Relaxed structures from a DFT study of the reaction AsH3(g) + CH3* → AsH2* + CH4(g) (exchange with a surface group; the molecule's H atom bonds to the surface group's C atom, and the rest of the molecule stays on the surface) at a surface In atom at the trench's edge on otherwise clean InAs(001)-β2(2×4)

They can include metastable forms and reference structures, such as a clean host or a free molecule. Learned potentials proposed many of the starting structures, and made any amorphous part.

A slab (As57H27In44), relaxed in r2SCAN+rVV10 with the first 56 atoms held:
128
Lattice="17.2042 0 0 0 17.2042 0 0 0 25" pbc="T T F"
H 0.987 0 6
H 3.314 0 6
H 7.615 0 6
H 9.589 0 6
H 11.916 0 6
H 16.217 0 6
H 3.314 4.301 6
H 5.288 4.301 6
H 7.615 4.301 6
H 11.916 4.301 6
H 13.89 4.301 6
H 16.217 4.301 6
H 0.987 8.602 6
H 3.314 8.602 6
H 7.615 8.602 6
H 9.589 8.602 6
H 11.916 8.602 6
H 16.217 8.602 6
H 3.314 12.903 6
H 5.288 12.903 6
H 7.615 12.903 6
H 11.916 12.903 6
H 13.89 12.903 6
H 16.217 12.903 6
As 2.15 0 6.994
As 6.452 0 6.994
As 10.753 0 6.994
As 15.054 0 6.994
As 2.15 4.301 6.994
As 6.452 4.301 6.994
As 10.753 4.301 6.994
As 15.054 4.301 6.994
As 2.15 8.602 6.994
As 6.452 8.602 6.994
As 10.753 8.602 6.994
As 15.054 8.602 6.994
As 2.15 12.903 6.994
As 6.452 12.903 6.994
As 10.753 12.903 6.994
As 15.054 12.903 6.994
In 2.15 2.15 8.514
In 6.452 2.15 8.514
In 10.753 2.15 8.514
In 15.054 2.15 8.514
In 2.15 6.452 8.514
In 6.452 6.452 8.514
In 10.753 6.452 8.514
In 15.054 6.452 8.514
In 2.15 10.753 8.514
In 6.452 10.753 8.514
In 10.753 10.753 8.514
In 15.054 10.753 8.514
In 2.15 15.054 8.514
In 6.452 15.054 8.514
In 10.753 15.054 8.514
In 15.054 15.054 8.514
As 12.897 2.113 9.969
As 4.323 2.174 10.025
As 0.049 2.254 9.965
As 8.62 2.268 10.025
As 8.618 6.337 10.014
As 4.325 6.424 10.03
As 12.898 10.718 9.963
As 4.323 10.788 10.025
As 8.621 10.835 10.028
As 0.049 10.854 9.965
As 8.62 14.949 10.024
As 4.326 15.027 10.03
As 12.971 6.442 10.144
As 17.192 6.415 10.129
As 17.193 15.018 10.129
As 12.971 15.05 10.133
In 8.701 0.008 11.351
In 8.721 8.569 11.365
In 4.381 0 11.469
In 16.974 0.125 11.473
In 4.371 8.609 11.454
In 16.953 8.725 11.47
In 13.33 0.077 11.554
In 13.12 4.167 11.628
In 4.416 4.294 11.625
In 13.29 8.691 11.566
In 13.174 12.787 11.588
In 4.431 12.906 11.635
In 17.112 4.229 11.698
In 8.702 4.319 11.719
In 17.13 12.831 11.696
In 8.681 12.892 11.694
As 2.092 0.012 12.844
As 6.571 0.001 12.847
As 2.08 8.621 12.836
As 6.566 8.623 12.831
As 10.937 8.563 12.804
As 10.948 17.189 12.791
As 2.238 4.293 13.203
As 10.872 4.299 13.222
As 2.25 12.908 13.206
As 10.893 12.908 13.206
As 15.174 0.911 13.262
As 15.11 3.414 13.257
As 6.531 4.267 13.302
As 15.16 9.515 13.263
As 15.118 12.018 13.253
As 6.54 12.909 13.322
In 2.899 1.988 14.34
In 10.238 1.98 14.305
In 2.845 6.618 14.31
In 2.888 10.598 14.33
In 10.26 10.588 14.279
In 2.897 15.225 14.321
In 10.193 15.215 14.31
In 6.4 6.655 14.545
In 10.992 6.616 14.595
In 6.541 10.522 14.642
In 6.564 1.89 14.67
H 13.967 6.337 14.747
In 6.557 15.301 14.655
As 8.695 7.453 15.767
As 13.209 6.782 15.992
As 8.676 1.241 16.24
As 4.43 7.356 16.232
As 4.462 9.84 16.241
As 8.675 9.889 16.215
As 4.462 15.958 16.244
As 4.467 1.237 16.255
As 8.654 15.962 16.25
H 13.054 5.337 16.443
H 8.679 7.015 17.214

A slab (As57H27In44), relaxed in r2SCAN+rVV10 with the first 56 atoms held:
128
Lattice="17.2042 0 0 0 17.2042 0 0 0 25" pbc="T T F"
H 0.987 0 6
H 3.314 0 6
H 7.615 0 6
H 9.589 0 6
H 11.916 0 6
H 16.217 0 6
H 3.314 4.301 6
H 5.288 4.301 6
H 7.615 4.301 6
H 11.916 4.301 6
H 13.89 4.301 6
H 16.217 4.301 6
H 0.987 8.602 6
H 3.314 8.602 6
H 7.615 8.602 6
H 9.589 8.602 6
H 11.916 8.602 6
H 16.217 8.602 6
H 3.314 12.903 6
H 5.288 12.903 6
H 7.615 12.903 6
H 11.916 12.903 6
H 13.89 12.903 6
H 16.217 12.903 6
As 2.15 0 6.994
As 6.452 0 6.994
As 10.753 0 6.994
As 15.054 0 6.994
As 2.15 4.301 6.994
As 6.452 4.301 6.994
As 10.753 4.301 6.994
As 15.054 4.301 6.994
As 2.15 8.602 6.994
As 6.452 8.602 6.994
As 10.753 8.602 6.994
As 15.054 8.602 6.994
As 2.15 12.903 6.994
As 6.452 12.903 6.994
As 10.753 12.903 6.994
As 15.054 12.903 6.994
In 2.15 2.15 8.514
In 6.452 2.15 8.514
In 10.753 2.15 8.514
In 15.054 2.15 8.514
In 2.15 6.452 8.514
In 6.452 6.452 8.514
In 10.753 6.452 8.514
In 15.054 6.452 8.514
In 2.15 10.753 8.514
In 6.452 10.753 8.514
In 10.753 10.753 8.514
In 15.054 10.753 8.514
In 2.15 15.054 8.514
In 6.452 15.054 8.514
In 10.753 15.054 8.514
In 15.054 15.054 8.514
As 12.898 2.11 9.967
As 4.323 2.173 10.025
As 0.049 2.257 9.966
As 8.619 2.265 10.023
As 8.618 6.337 10.013
As 4.325 6.424 10.031
As 12.899 10.718 9.962
As 0.049 10.85 9.967
As 4.324 10.786 10.026
As 8.62 10.839 10.025
As 8.62 14.95 10.023
As 4.327 15.026 10.031
As 12.971 6.442 10.144
As 17.192 6.415 10.132
As 12.971 15.049 10.133
As 17.194 15.019 10.129
In 8.702 0.007 11.351
In 8.715 8.574 11.359
In 4.381 -0.001 11.469
In 16.975 0.127 11.473
In 4.369 8.608 11.458
In 16.952 8.723 11.478
In 13.333 0.075 11.553
In 13.122 4.165 11.622
In 4.415 4.294 11.626
In 13.29 8.692 11.566
In 13.176 12.787 11.587
In 4.433 12.904 11.636
In 17.111 4.231 11.702
In 8.697 4.317 11.714
In 17.132 12.83 11.695
In 8.681 12.894 11.694
As 2.093 0.01 12.845
As 2.081 8.618 12.843
As 6.568 8.62 12.832
As 10.932 8.57 12.793
As 6.572 17.202 12.848
As 10.95 17.187 12.79
As 2.239 4.293 13.207
As 10.87 4.288 13.208
As 2.252 12.906 13.208
As 10.894 12.909 13.205
As 15.173 0.912 13.262
As 15.106 3.414 13.26
As 6.531 4.266 13.303
As 15.155 9.519 13.266
As 15.119 12.021 13.252
As 6.543 12.907 13.324
In 2.901 1.987 14.34
In 10.238 1.977 14.304
In 2.854 6.616 14.316
In 2.893 10.596 14.333
In 10.26 10.591 14.276
In 2.898 15.223 14.322
In 10.194 15.215 14.31
In 11.012 6.609 14.566
In 6.417 6.654 14.551
In 6.547 10.518 14.644
In 6.566 1.888 14.669
In 6.559 15.3 14.657
As 13.379 6.599 15.695
As 8.723 7.448 15.764
As 8.678 1.241 16.241
As 4.444 7.355 16.235
As 4.47 9.84 16.243
As 8.686 9.884 16.215
As 4.463 15.957 16.245
As 4.469 1.236 16.256
As 8.656 15.962 16.251
H 13.006 7.753 16.614
H 12.932 5.568 16.721
H 8.709 7.009 17.211

A slab (As57H27In44), relaxed in r2SCAN+rVV10 with the first 56 atoms held:
128
Lattice="17.2042 0 0 0 17.2042 0 0 0 25" pbc="T T F"
H 0.987 0 6
H 3.314 0 6
H 7.615 0 6
H 9.589 0 6
H 11.916 0 6
H 16.217 0 6
H 3.314 4.301 6
H 5.288 4.301 6
H 7.615 4.301 6
H 11.916 4.301 6
H 13.89 4.301 6
H 16.217 4.301 6
H 0.987 8.602 6
H 3.314 8.602 6
H 7.615 8.602 6
H 9.589 8.602 6
H 11.916 8.602 6
H 16.217 8.602 6
H 3.314 12.903 6
H 5.288 12.903 6
H 7.615 12.903 6
H 11.916 12.903 6
H 13.89 12.903 6
H 16.217 12.903 6
As 2.15 0 6.994
As 6.452 0 6.994
As 10.753 0 6.994
As 15.054 0 6.994
As 2.15 4.301 6.994
As 6.452 4.301 6.994
As 10.753 4.301 6.994
As 15.054 4.301 6.994
As 2.15 8.602 6.994
As 6.452 8.602 6.994
As 10.753 8.602 6.994
As 15.054 8.602 6.994
As 2.15 12.903 6.994
As 6.452 12.903 6.994
As 10.753 12.903 6.994
As 15.054 12.903 6.994
In 2.15 2.15 8.514
In 6.452 2.15 8.514
In 10.753 2.15 8.514
In 15.054 2.15 8.514
In 2.15 6.452 8.514
In 6.452 6.452 8.514
In 10.753 6.452 8.514
In 15.054 6.452 8.514
In 2.15 10.753 8.514
In 6.452 10.753 8.514
In 10.753 10.753 8.514
In 15.054 10.753 8.514
In 2.15 15.054 8.514
In 6.452 15.054 8.514
In 10.753 15.054 8.514
In 15.054 15.054 8.514
As 12.898 2.111 9.967
As 4.324 2.173 10.026
As 0.049 2.256 9.966
As 8.62 2.268 10.025
As 8.617 6.335 10.013
As 4.325 6.424 10.031
As 12.9 10.72 9.962
As 4.324 10.785 10.026
As 8.619 10.843 10.023
As 0.049 10.85 9.968
As 4.326 15.024 10.031
As 8.62 14.951 10.023
As 12.971 6.441 10.145
As 17.192 6.414 10.131
As 17.194 15.018 10.129
As 12.971 15.051 10.132
In 8.701 0.009 11.35
In 8.707 8.576 11.351
In 4.379 -0.001 11.468
In 16.972 0.126 11.473
In 4.365 8.607 11.459
In 16.951 8.722 11.476
In 13.332 0.077 11.553
In 13.125 4.164 11.626
In 4.416 4.294 11.627
In 13.289 8.693 11.566
In 13.178 12.79 11.585
In 4.433 12.903 11.636
In 17.109 4.229 11.702
In 8.701 4.318 11.718
In 17.13 12.83 11.696
In 8.682 12.896 11.694
As 2.091 0.01 12.844
As 2.079 8.618 12.845
As 6.566 8.619 12.831
As 10.923 8.573 12.777
As 6.57 17.2 12.846
As 10.949 17.189 12.79
As 2.24 4.293 13.206
As 10.874 4.289 13.216
As 2.251 12.904 13.208
As 10.896 12.91 13.202
As 15.173 0.909 13.264
As 15.108 3.413 13.264
As 6.533 4.265 13.303
As 15.156 9.521 13.265
As 15.117 12.025 13.255
As 6.543 12.905 13.324
In 2.899 1.986 14.339
In 10.237 1.975 14.308
In 2.857 6.615 14.315
In 2.895 10.595 14.333
In 10.265 10.59 14.27
In 2.897 15.222 14.32
In 10.194 15.214 14.308
In 11.023 6.619 14.556
In 6.424 6.653 14.55
In 6.553 10.516 14.644
In 6.563 1.886 14.666
In 6.556 15.298 14.654
As 13.432 6.711 15.596
As 8.733 7.447 15.761
As 8.671 1.236 16.239
As 4.449 7.354 16.233
As 4.475 9.838 16.242
As 8.694 9.882 16.213
As 4.462 15.956 16.243
As 8.653 15.958 16.249
As 4.468 1.235 16.254
H 13.144 8.043 16.273
H 13.016 5.933 16.836
H 8.715 7.008 17.208

A slab (As57H27In44), relaxed in r2SCAN+rVV10 with the first 56 atoms held:
128
Lattice="17.2042 0 0 0 17.2042 0 0 0 25" pbc="T T F"
H 0.987 0 6
H 3.314 0 6
H 7.615 0 6
H 9.589 0 6
H 11.916 0 6
H 16.217 0 6
H 3.314 4.301 6
H 5.288 4.301 6
H 7.615 4.301 6
H 11.916 4.301 6
H 13.89 4.301 6
H 16.217 4.301 6
H 0.987 8.602 6
H 3.314 8.602 6
H 7.615 8.602 6
H 9.589 8.602 6
H 11.916 8.602 6
H 16.217 8.602 6
H 3.314 12.903 6
H 5.288 12.903 6
H 7.615 12.903 6
H 11.916 12.903 6
H 13.89 12.903 6
H 16.217 12.903 6
As 2.15 0 6.994
As 6.452 0 6.994
As 10.753 0 6.994
As 15.054 0 6.994
As 2.15 4.301 6.994
As 6.452 4.301 6.994
As 10.753 4.301 6.994
As 15.054 4.301 6.994
As 2.15 8.602 6.994
As 6.452 8.602 6.994
As 10.753 8.602 6.994
As 15.054 8.602 6.994
As 2.15 12.903 6.994
As 6.452 12.903 6.994
As 10.753 12.903 6.994
As 15.054 12.903 6.994
In 2.15 2.15 8.514
In 6.452 2.15 8.514
In 10.753 2.15 8.514
In 15.054 2.15 8.514
In 2.15 6.452 8.514
In 6.452 6.452 8.514
In 10.753 6.452 8.514
In 15.054 6.452 8.514
In 2.15 10.753 8.514
In 6.452 10.753 8.514
In 10.753 10.753 8.514
In 15.054 10.753 8.514
In 2.15 15.054 8.514
In 6.452 15.054 8.514
In 10.753 15.054 8.514
In 15.054 15.054 8.514
As 12.895 2.087 9.974
As 4.324 2.165 10.024
As 8.619 2.25 10.022
As 0.049 2.254 9.957
As 8.622 6.322 10.03
As 4.325 6.416 10.03
As 12.899 10.723 9.962
As 4.324 10.786 10.025
As 0.049 10.858 9.962
As 8.62 10.872 10.026
As 4.326 15.025 10.027
As 8.624 14.999 10.039
As 12.968 6.427 10.138
As 17.191 6.409 10.128
As 17.193 15.013 10.121
As 12.97 15.055 10.137
In 8.689 8.593 11.317
In 8.74 0.04 11.438
In 4.374 8.604 11.446
In 16.965 0.121 11.455
In 13.364 8.676 11.513
In 16.972 8.724 11.456
In 4.388 17.197 11.474
In 13.264 0.064 11.613
In 13.118 4.154 11.621
In 4.412 4.283 11.625
In 13.169 12.795 11.587
In 4.429 12.907 11.634
In 17.104 4.219 11.695
In 8.697 4.27 11.727
In 17.13 12.834 11.693
In 8.678 12.937 11.697
As 10.967 8.684 12.74
As 2.086 0.009 12.822
As 2.084 8.627 12.827
As 6.569 8.606 12.837
As 10.938 0.098 12.905
As 6.564 17.191 12.861
As 15.183 0.897 13.248
As 10.873 4.136 13.243
As 2.227 4.277 13.193
As 15.175 9.515 13.25
As 15.117 12.016 13.247
As 2.244 12.915 13.199
As 10.89 12.95 13.21
As 15.106 3.402 13.255
As 6.522 4.228 13.308
As 6.532 12.914 13.324
In 10.49 6.542 14.089
In 2.87 1.971 14.348
In 2.804 6.605 14.296
In 2.875 10.609 14.322
In 10.234 10.652 14.288
In 2.882 15.234 14.319
In 10.182 15.266 14.34
In 6.308 6.611 14.516
In 6.517 10.527 14.625
In 6.57 1.849 14.711
In 6.542 15.301 14.688
In 10.703 1.883 14.88
H 13.668 1.361 15.583
As 8.613 7.476 15.744
As 4.386 7.354 16.224
As 4.447 9.835 16.231
As 8.658 9.893 16.21
As 4.421 1.237 16.263
As 8.58 1.209 16.319
As 8.618 15.935 16.298
As 4.425 15.956 16.256
As 12.786 2.246 16.447
H 8.858 6.944 17.136
H 12.335 1.058 17.287
